Simulation summary

r2SCAN+rVV10 predicts that Ba1 Hf1 Se3 (space group C2/c) (remark: elastically unstable) has a density of 6.50 g/cm³.
r2SCAN meta-GGA predicts that B1 Dy5 Ge3 (space group P63/mcm) has a density of 8.50 g/cm³.
r2SCAN+rVV10 gives Au1 Ge1 Te3 Y1 (space group P21/m) (remark: elastically unstable) a density of 7.06 g/cm³.
r2SCAN meta-GGA gives Ni2 Rh1 Sr1 (space group R-3m) a density of 6.63 g/cm³.
r2SCAN meta-GGA gives P1 Te2 Zr6 (space group P-62m) a density of 7.26 g/cm³.
r2SCAN+rVV10 predicts that AgSnTeSe4 (space group Imma) has a density of 5.92 g/cm³.
r2SCAN meta-GGA predicts that Cu3 O12 Pd4 (space group Im-3) has a density of 6.68 g/cm³.
r2SCAN meta-GGA predicts that Ga1 Sn1 Sr4 (space group C2/c) has a density of 3.68 g/cm³.
r2SCAN meta-GGA gives F6 Sr1 Zr1 (space group Fm-3m) a density of 2.79 g/cm³.
r2SCAN meta-GGA predicts that Li3 Nb7 O19 (space group P63/m) (remark: elastically unstable) has a density of 4.81 g/cm³.
r2SCAN meta-GGA predicts that CaCuAlSi2 (space group I-4m2) has a density of 3.58 g/cm³.
r2SCAN meta-GGA gives Tl2PuF6 (space group P42/mnm) a density of 6.23 g/cm³.